At the RPBE on r2SCAN+rVV10 geometries level, a zero-bias MIM junction of FE Hf0.5Zr0.5O2(001) (Pca2_1) with Mo(110) on both sides (8 cation planes thick, ordered alloy, bcc Mo strained to fit the film, abrupt single-domain model, polarization counted from cubic fluorite, with 1 O removed for each outermost cation at its top interface, polarized toward the top interface) (remark: the same calculation in HSE06 missed its lab check) shows an electron barrier (interface that the polarization points away from) of 1.27 eV, an electron barrier (interface that the polarization points toward) of 0.37 eV, a hole barrier (interface that the polarization points away from) of 2.84 eV and a hole barrier (interface that the polarization points toward) of 3.75 eV.